First-principles data

- Sb-doped SnO2 (P42/mnm, 3.12% of Sn sites substituted, 8.6×10²⁰ cm⁻³), regularly spaced neutral dopants, constrained to the pristine r2SCAN cell, no SO coupling: r²SCAN (remark: not checked against measurements) Fermi level relative to the conduction band minimum of the undoped host at the same electron concentration with a jellium background 1.117 eV
- H-terminated Si(111) with one H per top-layer Si atom, etch step (*Si)2SiF2 + H2O(g) → (*Si)SiF2(OH) + *SiH (H2O breaking the Si-Si back bond; once the site has reacted with 1 HF), cell area 1.15 nm²: ωB97M-V//r²SCAN+rVV10 with a CCSD(T) cluster correction (remark: r2SCAN+rVV10 missed its lab check on barriers) reaction barrier with respect to the adsorbed reactant 1.44 eV, saddle-point energy relative to the separated reactants 1.24 eV, activation barrier in the reverse direction 2.06 eV, effective activation energy E_a,eff (largest uphill climb from any state to a later one) 1.44 eV
- interstitial Cl in amorphous InGaZnO4, at a site where it rests at charge -1 as a chloride ion, with Cl bonded to Zn at 2.35 Å, Ga at 2.58 Å, In at 2.93 Å, In at 2.98 Å, Fermi level at the conduction band minimum, against ½Cl2: HSE06 (relaxed in HSE06) (remark: a learned potential made the glass; not checked against measurements; one site in one model) charged-state formation energy (q = -1) -0.32 eV
- h-BN in P63/mmc, vacancy of B next to interstitial H, at the measured lattice, charge -2, C1 symmetry, local vibrational mode: the only one, mainly a stretch of N-H: RPBE (remark: the structure may be metastable in r2SCAN; rough, as the stretch pulls hard on its neighbours) mode frequency (harmonic) 2593 cm⁻¹
- the reaction Ni(PF3)4(g) + 2 SiHCl3(g) + 2 H2(g) → NiSi2(s) + 4 PF3(g) + 6 HCl(g): optB88-vdW//rev-vdW-DF2 (remark: this method missed its lab check, putting depositions too far uphill) reaction energy from total electronic energies 5.77 eV, reaction free energy ΔG(T = 200 °C, p_i = 1 bar for each gas) 1.93 eV, reaction free energy ΔG(T = 300 °C, p_i = 1 bar for each gas) 1.19 eV, reaction free energy ΔG(T = 400 °C, p_i = 1 bar for each gas) 0.46 eV
- reaction Rh(acac)(CO)2* + O* → Rh(CH3C(O)CHC(CH2)O)(CO)2* + OH* on Rh(111) precovered with 5.1 O per nm², 1.57 nm² cell, acac: acetylacetonate: harmonic transition-state theory on optB88-vdW//rev-vdW-DF2 (remark: the same calculation in rev-vdW-DF2 missed its lab check on clean surfaces' barriers; may be too fast, as any rise to the separated fragments isn't counted) log10 of the forward rate constant in site⁻¹ s⁻¹ at 200 °C and unit coverages 2.5, log10 of the forward rate constant in site⁻¹ s⁻¹ at 300 °C and unit coverages 4.2, log10 of the forward rate constant in site⁻¹ s⁻¹ at 400 °C and unit coverages 5.4
- amorphous oxide with a metal composition of In:Ga:Zn = 2:1:1, Zn atom (bonded to 4 O; 3.83 Å from the defect) at interstitial H (charge -1; as a hydroxyl; nearest metals In at 2.6 Å, In at 2.7 Å, Zn at 2.8 Å, Ga at 2.8 Å and Zn at 3.2 Å): r²SCAN (remark: not checked against measurements; a learned potential made the glass; it may ionize in a larger cell; metals trap two of the electrons, and in HSE06 such forms are almost never as stable as charge +1; without the cell's charged background, about 0.2 eV higher per unit of positive charge; with the core hole its sign may differ) Zn 1s binding energy shift without final-state effects, relative to the Zn average in the defect-free film 0.62 eV, initial-state Zn 1s core-level shift (CLS) from the same atom's binding energy in the pristine structure 0.23 eV
- c-indium sesquioxide, Rh-for-In substitution, 0 charge state, on the 6-fold coordinated In site (In–O = 2.18 Å): r²SCAN (remark: such values missed their lab check, which had only other elements) average change in indium 3d binding energy from its perfect-crystal value for 6 atoms 3.3 Å from the defect center (initial-state approximation) -0.04 eV, average change in indium 3d binding energy from its perfect-crystal value for 3 atoms 3.8 Å from the defect center (initial-state approximation) 0.03 eV
- amorphous SiO2 with 4.1 OH per nm², reaction Mo(CO)6 → Mo(CO)5* + CO, 1.45 nm² cell: r²SCAN+rVV10 (remark: this method missed its lab check on barriers; one patch of a glass that a learned potential made; the slab has a lower form) energy barrier with respect to the adsorbed state 1.13 eV, ΔE‡ relative to the separated reactants 0.37 eV
- Au (gold) in Fm-3m, no. 225, Au-site Se at the (111) ISF: r²SCAN QTAIM charge of Se in the site adjacent to the fault plane -0.12 e, nearest-neighbour distance of Se at the site closest to the fault plane 2.853 Å, Bader charge of Se far from the fault -0.12 e, distance between Se and its closest neighboring atom, far from the fault 2.941 Å, relaxation volume Ω_rel in the bulk-like region distant from the fault 3.8 Å³
- gas-phase dissociation HCOOMe⁺ → CH3OCO + H⁺, parent molecule: methyl formate: ωB97M-V//ωB97X-D3(BJ) (remark: not checked against measurements) ΔE_diss(0 K) 7.02 eV
- F adsorbed on clean Ru(0001), coverage 15.9 nm⁻², reaction HF(g) → F(surface) + 1/2 H2(g), cell area 0.76 nm²: r²SCAN+rVV10 (remark: this method missed its lab check) mean reaction energy between zero coverage and this coverage -0.12 eV